Computed values

| compound | space group | system | functional | remark | result |
|---|---|---|---|---|---|
| orthorhombic Ga2AsSb | Pmm2 | under biaxial strain of +2% in the (001) plane | CHGNet 0.3.0 (machine-learned potential) | - | volume 26.9 A^3/atom |
| hexagonal SiO2 | P6322 | under biaxial strain of -1.5% in the (11-20) plane | Tersoff (force field) | - | energy relative to the unstrained structure -2.218 meV atom⁻¹; average of the two in-plane principal stresses (tension taken as positive) -0.598 GPa |
| monoclinic KYAg8 | C2/m | under biaxial strain of -3% in the (001) plane | PBEsol | - | calculated band gap 0.00 eV |
| trigonal InGa3Se4 | P3m1 | - | HSE06@PBE | - | calculated band gap 1.23 eV |
| cubic RbKCa2F6 | Fm-3m | uniaxial strain ε = +3% along [001] | HSE06@PBE | - | calculated band gap 8.44 eV |
| monoclinic YScInN3 | C2/m | - | PBEsol | - | calculated smallest direct gap 1.504 eV |
| trigonal ZrWN | P3m1 | - | PBE | - | average DOS within approximately ±0.2 eV of the Fermi level 0.327 states/eV per atom; average v_F 6.069 10⁵ m/s; G_Hill 116.8 GPa; E_Hill 299.7 GPa; elastic constant C11 397.6 GPa; elastic constant C12 103.2 GPa |
| orthorhombic Ba2SrTi3O9 | Cmmm | uniaxial strain ε = +2.4% along [100] | SevenNet-l3i5 (machine-learned potential) | - | energy relative to the unstrained structure 5.628 meV atom⁻¹; σ (uniaxial, tension positive) 5.815 GPa |
| tetragonal YNi2Ga2C | I4/mmm | - | PET-OMat-S (machine-learned potential) | - | ΔE_f -0.24 eV per atom |
| CdHgS2 | P3m1 | -2% uniaxial strain along [11-20] | PET-OMat-S (machine-learned potential) | - | volume 26.4 A^3/atom |
| rhombohedral WMo | R-3m | - | TPSS | - | calculated band gap 0.00 eV |
| Mg3Ir | P63/mmc | +4.5% biaxial strain in the (0001) plane | PBE | - | average DOS within approximately ±0.2 eV of the Fermi level 0.378 states/eV per atom |
| orthorhombic SbNbO4 | Cmmm | - | revPBE | doubtful: it includes the strain energy of another functional's geometry | ΔE_f -1.76 eV per atom |
| Si-III | - | - | r2SCAN | - | energy relative to the diamond cubic phase 188.2 meV atom⁻¹ |
| ScSnSbS4 | - | sheet | WC | doubtful | conduction band minimum below the vacuum level 4.36 eV |
| WMoTe4 | - | sheet, uniaxial ε = -2% along the shortest lattice translation | PBE | - | vacuum work function 4.31 eV |